Compound & Space group & Theory & Magnetic moment [μB/atom] \\
\hline
CoPdZnZr$_{2}$ & P2$_{1}$/m & r2SCAN & 0.00 \\
Bi$_{2}$CeK$_{3}$Te$_{6}$ & C2/m & r²SCAN+rVV10 & 0.08 \\
WFe6Al5 & Cmmm & r2SCAN & 0.00 \\
As$_{3}$C$_{3}$Cr$_{2}$Ta$_{4}$ & C2/c & r2SCAN & 0.38 \\